First-principles data

otherwise H-passivated Si(001)-2×1 surface, reaction BH3(g) → BH2* + H* (dissociative adsorption; BH2 goes to the Ge atom and H to the Si atom) at the two atoms of one dimer (bare Si and bare Ge), surface supercell of 2.36 nm²
functional: r2SCAN+rVV10
remark: other bonds change too
B-Ge internuclear distance across the new bond in the optimized product structure: 1.99 angstrom
H-Si internuclear distance across the new bond in the optimized product structure: 1.50 angstrom